Calculated properties

| Formula | Space group | System | Method | WF [eV] |
|---|---|---|---|---|
| ZrSn2 | Fddd | (001) surface | DFT (r2SCAN) | 3.98 |
| Ac3GeS2 | Immm | (010) surface | DFT (r2SCAN) | 2.34 |
| RbTe$_3$ (131) surface | Cmcm | - | r2SCAN+rVV10 | 3.94 |
| Y$_2$RuAl (210) surface | Fm$\bar{3}$m | - | DFT (r2SCAN) | 3.05 |
| HfZn$_4$P$_4$ (0001) surface | P$\bar{3}$m1 | - | r2SCAN+rVV10 | 4.55 |
| La$_{12}$RuIr$_6$ (0001) surface | R$\bar{3}$ | - | DFT (r2SCAN) | 2.41 |
| HfIn (061) surface | Cmcm | - | DFT (PBEsol) | 4.43 |
| Zr$_3$Si$_2$ (210) surface | P4/mbm | - | DFT (r2SCAN) | 3.73 |
| SrCa2CuZn2Si3 | Cmcm | (312) surface | DFT-LDA | 3.82 |
| Ta2HgC | P63/mmc | (10-10) surface | r2SCAN+rVV10 | 4.38 |
| La3BeCN2 | P4/mmm | (211) surface | DFT (r2SCAN) | 2.30 |
| orthorhombic Mn$_2$B (100) surface | - | - | DFT (r2SCAN) | 4.48 |
| D03-ordered Fe$_3$Co (211) surface | - | - | DFT (r2SCAN) | 4.21 |
| MgBeGa (201) surface | Pnma | - | DFT (r2SCAN) | 4.03 |
| Tc3Co | Pmmn | (010) surface | DFT (r2SCAN) | 4.82 |
| Fe$_2$PtSi (110) surface | F$\bar{4}$3m | - | DFT (r2SCAN) | 4.82 |